First-principles data

formula & space group & case & functional & remark & result \\
\hline
GeSi3 & P-4m2 & Ba on Ge's site, an ordered alloy & DFT (r2SCAN) & - & dNN(Ba–Si) at q = 0 3.04 Å; distance of the Ba atom from the lattice site, charge 0 1.10 Å; dNN(Ba–Si) at q = -1 3.10 Å; distance of the Ba atom from the lattice site, charge -1 1.08 Å \\
4H-silicon carbide & P6_3mc, #186 & Ba at the C position (Ba_{C}), site 2b, first coordination shell 4 × Si, average site–Si distance 1.88 Å & DFT (r2SCAN) & this charge state isn't settled & dNN(Ba–Si) at q = +4 2.71 Å; distance of the Ba atom from the lattice site, charge +4 0.11 Å; dNN(Ba–Si) at q = +1 2.76 Å; distance of the Ba atom from the lattice site, charge +1 0.01 Å \\